Calculated properties

zinc-blende GaN in F-43m, -3% biaxial strain in the (110) plane | hybrid DFT (HSE06) | calculated band gap 3.1 eV [measured: unstrained GaN (zincblende, F-43m): band gap = 3.3 eV (0 K, direct)]
GaInPSb in Pmm2 | DFT (r2SCAN) | calculated band gap 0.2 eV
Mo3Ti3N4 in P4mm | DFT (PBEsol) | calculated band gap 0.0 eV
Ge2Bi2TeSe5 in Cm | GW (G0W0@r2SCAN) | calculated band gap 1.0 eV
Ga2Ag2S3Te in C2 | hybrid DFT (HSE06) | calculated band gap 1.9 eV
w-boron nitride in P6_3mc, +2.25% shear strain between [11-20] and [1-100] | DFT (r2SCAN) | calculated band gap 5.7 eV [measured: unstrained BN (hexagonal (α-BN), P63/mmc): band gap = 6.0 eV (approximate)]
ZnSn2PbSeS3 in Cm | hybrid DFT (HSE06) | calculated band gap 1.5 eV
Na2CdCl4 in Cmmm, on the lattice of Na2CdBr4 | r2SCANh | calculated band gap 5.1 eV